DFT results

monoclinic HfO₂ (P2₁/c), Fe interstitial defect, charge +1, spin 3/2, about Ci symmetry, nucleus: Hf with 7 O at 2.08 to 2.26 Å and 1 Fe at 2.48 Å, 2.48 Å from the atom with the most spin, mean of 2 alike
functional: hybrid DFT (HSE06)
spin-up minus spin-down electron count in the atom's Voronoi cell: -0.049 electrons
s-orbital spin population in the atom's PAW sphere: -0.001 electrons
atomic p spin population ρp (PAW sphere): -0.002 electrons
d-projected spin magnetization within the atom's PAW sphere: -0.046 electrons

4H-SiC (P63mc), P on C's site next to interstitial H, 4H polytype, charge +1, spin 1/2, on the hexagonal site of C, about Cs symmetry, nucleus: Si with 3 C at 1.85 Å and 1 P at 2.15 Å, 2.48 Å from the atom with the most spin, mean of 2 alike
functional: DD-PBE0 on HSE06 geometries
remark: this charge is never the stable one
spin-up minus spin-down electron count in the atom's Voronoi cell: 0.015 electrons

α-quartz SiO₂, Ag interstitial defect, charge +2, spin 1/2, about C2 symmetry, nucleus: Si with 4 O at 1.57 to 1.69 Å, 2.88 Å from the atom with the most spin, mean of 2 alike
functional: hybrid DFT (HSE06)
spin-up minus spin-down electron count in the atom's Voronoi cell: -0.002 electrons
s-orbital spin population in the atom's PAW sphere: -0.001 electrons
atomic p spin population ρp (PAW sphere): -0.001 electrons
d-projected spin magnetization within the atom's PAW sphere: -0.001 electrons

zinc-blende GaAs (F-43m), vacancy of As next to a vacancy of Ga, charge -1, spin 1/2, about Cs symmetry, nucleus: Ga with 3 As at 2.47 Å, with the most spin
functional: r²SCAN on HSE06 geometries
remark: this charge is never the stable one
spin-up minus spin-down electron count in the atom's Voronoi cell: 0.419 electrons

monoclinic ZrO2 (P21/c), vacancy of O next to a vacancy of O, charge -1, spin 1/2, on the O site with 4 Zr at a mean 2.21 Å and the O site with 4 Zr at a mean 2.21 Å, about Ci symmetry, nucleus: Zr with 7 O at 2.03 to 2.29 Å, 3.93 Å from the atom with the most spin, mean of 2 alike
functional: PBEsol on HSE06 geometries
spin-up minus spin-down electron count in the atom's Voronoi cell: 0.002 electrons

alpha-GaN, Ni interstitial defect, charge +1, spin 1/2, about Cs symmetry, nucleus: Ga with 4 N at 1.90 to 2.10 Å and 1 Ni at 2.31 Å, 2.31 Å from the atom with the most spin, mean of 2 alike
functional: PBEsol on HSE06 geometries
spin-up minus spin-down electron count in the atom's Voronoi cell: 0.001 electrons

β-Si₃N₄ (P6₃/m), Ti interstitial defect, charge 0, spin 1, about Ci symmetry, nucleus: Ti with 6 N at 2.44 to 2.46 Å and 6 Si at 2.71 to 2.81 Å, part of the defect and with the most spin
functional: hybrid DFT (HSE06)
remark: this charge is never the stable one
spin-up minus spin-down electron count in the atom's Voronoi cell: 1.621 electrons
s-orbital spin population in the atom's PAW sphere: 0.029 electrons
atomic p spin population ρp (PAW sphere): 0.006 electrons
d-projected spin magnetization within the atom's PAW sphere: 1.308 electrons

cubic Y2O3 (Ia-3), vacancy of O next to a vacancy of O, charge -1, spin 1/2, about C2 symmetry, nucleus: Y with 4 O at 2.31 to 2.34 Å, with the most spin
functional: hybrid DFT (HSE06)
spin-up minus spin-down electron count in the atom's Voronoi cell: 0.325 electrons
s-orbital spin population in the atom's PAW sphere: 0.006 electrons
atomic p spin population ρp (PAW sphere): 0.054 electrons
d-projected spin magnetization within the atom's PAW sphere: 0.134 electrons
atomic f spin population ρf (PAW sphere): 0.001 electrons

diamond cubic Si (Fd-3m), Au on Si's site next to B on Si's site, charge 0, spin 1, about C1 symmetry, nucleus: Si with 4 Si at 2.35 to 2.39 Å, 3.6 Å from the atom with the most spin
functional: DD-PBE0 on HSE06 geometries
remark: the ground state is unsure
spin-up minus spin-down electron count in the atom's Voronoi cell: 0.045 electrons

Si₂N₂O (Cmc2₁), P-on-Si substitution adjacent to a H interstitial defect, charge -1, spin 1/2, about C1 symmetry, nucleus: Si with 3 N at 1.64 to 1.75 Å and 1 O at 1.65 Å, 4.1 Å from the atom with the most spin
functional: PBEsol on HSE06 geometries
remark: this charge is never the stable one
spin-up minus spin-down electron count in the atom's Voronoi cell: 0.010 electrons

rutile SnO2 (P42/mnm), vacancy of Sn, charge -2, spin 1, about Ci symmetry, nucleus: Sn with 6 O at 2.02 to 2.08 Å, 2.07 Å from the atom with the most spin, mean of 2 alike
functional: r²SCAN on HSE06 geometries
remark: this charge is never the stable one
spin-up minus spin-down electron count in the atom's Voronoi cell: -0.007 electrons

ZrSiO4 (I41/amd), vacancy of Zr, charge +1, spin 1/2, about C1 symmetry, nucleus: Si with 4 O at 1.60 to 1.70 Å, 1.7 Å from the atom with the most spin
functional: DD-PBE0 on HSE06 geometries
remark: the state is in doubt
spin-up minus spin-down electron count in the atom's Voronoi cell: -0.004 electrons

hexagonal La2O3 (P-3m1), vacancy of La, charge -2, spin 1/2, about Cs symmetry, nucleus: La with 7 O at 2.30 to 2.96 Å, 2.86 Å from the atom with the most spin, mean of 2 alike
functional: r²SCAN on HSE06 geometries
remark: this charge is never the stable one; the state is in doubt
spin-up minus spin-down electron count in the atom's Voronoi cell: -0.007 electrons

InGaZnO₄ (P2/m), P-on-O substitution, Ga and Zn ordered in rows, charge +2, spin 1/2, on the O site with 2 Ga and 2 Zn at a mean 2.03 Å, about C1 symmetry, nucleus: O with 1 P at 1.61 Å and 1 In at 2.20 Å, 1.61 Å from the atom with the most spin
functional: r²SCAN on HSE06 geometries
remark: this charge is never the stable one
spin-up minus spin-down electron count in the atom's Voronoi cell: 0.105 electrons

B4 ZnO, C-on-O substitution, charge +1, spin 3/2, about C3v symmetry, nucleus: C with 4 Zn at 2.14 to 2.17 Å, part of the defect and with the most spin
functional: r²SCAN on HSE06 geometries
remark: this charge is never the stable one
spin-up minus spin-down electron count in the atom's Voronoi cell: 1.876 electrons

corundum (Al₂O₃), Fe interstitial defect, charge 0, spin 1, about S6 symmetry, nucleus: Fe with 2 Al at 2.13 Å and 6 O at 2.13 Å, part of the defect and with the most spin
functional: PBEsol on HSE06 geometries
spin-up minus spin-down electron count in the atom's Voronoi cell: 1.881 electrons

Ge-I, B–vacancy pair, at the measured lattice, charge 0, spin 1/2, about Cs symmetry, nucleus: Ge with 3 Ge at 2.47 to 2.54 Å, 3.61 Å from the atom with the most spin, mean of 2 alike
functional: hybrid DFT (HSE06)
remark: sensitive to the k-mesh
spin-up minus spin-down electron count in the atom's Voronoi cell: 0.033 electrons
s-orbital spin population in the atom's PAW sphere: 0.009 electrons
atomic p spin population ρp (PAW sphere): 0.007 electrons
d-projected spin magnetization within the atom's PAW sphere: 0.002 electrons

HfSiO₄ (I4₁/amd), oxygen divacancy, charge -1, spin 1/2, about C1 symmetry, nucleus: Si with 3 O at 1.69 to 1.70 Å, 3.02 Å from the atom with the most spin
functional: hybrid DFT (HSE06)
remark: this charge is never the stable one
spin-up minus spin-down electron count in the atom's Voronoi cell: 0.089 electrons
s-orbital spin population in the atom's PAW sphere: -0.008 electrons
atomic p spin population ρp (PAW sphere): 0.004 electrons
d-projected spin magnetization within the atom's PAW sphere: 0.012 electrons

anatase TiO₂ (I4₁/amd), Fe-on-Ti substitution, charge -1, spin 5/2, about D2d symmetry, nucleus: Ti with 6 O at 1.87 to 1.99 Å, 3.75 Å from the atom with the most spin, mean of 4 alike
functional: PBEsol on HSE06 geometries
spin-up minus spin-down electron count in the atom's Voronoi cell: 0.038 electrons